Compound & Symmetry & System & observed & Method & Result \\
\hline
Hf$_{4}$CN$_{2}$ & I4/mmm & - & - & WC & electronic density of states near the Fermi level (within about 0.2 eV) 0.469 states/eV per atom \\
cubic Laves phase ZrMo$_{2}$ & - & under biaxial strain of +2.4% in the (001) plane & - & GGA-PBE & electronic density of states near the Fermi level (within about 0.2 eV) 0.589 states/eV per atom; E$_{strained}$ − E$_{unstrained}$ 14.48 meV atom⁻¹; mean in-plane normal stress in the tension-positive convention 5.061 GPa \\
face-centered cubic K & - & - & K (Im-3m): plasma energy 3.94 eV (from optical plasma edge, core polarisation neglected) & GGA-PBE & electronic density of states near the Fermi level (within about 0.2 eV) 0.756 states/eV per atom; average electron speed at the Fermi level 8.099 10⁵ m/s; isotropically averaged Drude plasma energy 4.220 eV; orientation-averaged ρλ product 21.87 10⁻¹⁶ Ω m² \\
ordered Ga$_{0.5}$Al$_{0.5}$As & R-3m & - & - & r2SCAN+rVV10 & electronic density of states near the Fermi level (within about 0.2 eV) 0.483 states/eV per atom; average electron speed at the Fermi level 7.293 10⁵ m/s \\
WMoCSi & P3m1 & - & - & r²SCAN & electronic density of states near the Fermi level (within about 0.2 eV) 0.313 states/eV per atom; average electron speed at the Fermi level 4.602 10⁵ m/s; isotropically averaged Drude plasma energy 3.926 eV; ab-plane unscreened plasma frequency 3.389 eV; ħω_p,c 4.824 eV; orientation-averaged ρλ product 16.27 10⁻¹⁶ Ω m² \\
TaTiNbN$_{3}$ & I4mm & at the lattice parameters of HfTiNbN$_{3}$ & - & r²SCAN & electronic density of states near the Fermi level (within about 0.2 eV) 0.447 states/eV per atom; isotropically averaged Drude plasma energy 8.363 eV; ab-plane unscreened plasma frequency 9.187 eV; ħω_p,c 6.405 eV; orientation-averaged ρλ product 5.820 10⁻¹⁶ Ω m²; basal-plane resistivity scaling figure of merit (ρ$_{0λ}$) 4.936 10⁻¹⁶ Ω m² \\
MgSb$_{2}$ & I4/mcm & - & - & PW91 & electronic density of states near the Fermi level (within about 0.2 eV) 0.445 states/eV per atom \\
LiIrAl$_{2}$ & Fm-3m & - & - & LAK & electronic density of states near the Fermi level (within about 0.2 eV) 0.369 states/eV per atom; average electron speed at the Fermi level 8.176 10⁵ m/s \\
fcc Ca & Fm-3m & -1% biaxial strain in the (111) plane & - & r²SCAN & electronic density of states near the Fermi level (within about 0.2 eV) 1.188 states/eV per atom; average electron speed at the Fermi level 4.549 10⁵ m/s; isotropically averaged Drude plasma energy 4.573 eV; ab-plane unscreened plasma frequency 4.597 eV; ħω_p,c 4.525 eV; orientation-averaged ρλ product 13.00 10⁻¹⁶ Ω m² \\
VNbCN & R3m & - & - & GGA-PBE & electronic density of states near the Fermi level (within about 0.2 eV) 0.425 states/eV per atom; average electron speed at the Fermi level 4.631 10⁵ m/s \\
Pt$_{2}$Si & I4/mmm & +3.38% shear deformation between [100] and [001] & - & r²SCAN & electronic density of states near the Fermi level (within about 0.2 eV) 0.237 states/eV per atom; average electron speed at the Fermi level 11.07 10⁵ m/s; isotropically averaged Drude plasma energy 7.380 eV; orientation-averaged ρλ product 10.94 10⁻¹⁶ Ω m²; E$_{strained}$ − E$_{unstrained}$ 3.611 meV atom⁻¹; shearing stress 2.154 GPa \\
zinc-blende Sn$_{0.5}$Ge$_{0.5}$ & - & under biaxial strain of -1.5% in the (001) plane & - & GGA-PBEsol & electronic density of states near the Fermi level (within about 0.2 eV) 0.043 states/eV per atom; VRH shear modulus G 31.12 GPa; Hill-averaged Young's modulus 79.07 GPa; E$_{strained}$ − E$_{unstrained}$ 3.878 meV atom⁻¹; mean in-plane normal stress in the tension-positive convention -1.392 GPa; Poisson's ratio (Voigt–Reuss–Hill average) 0.270 \\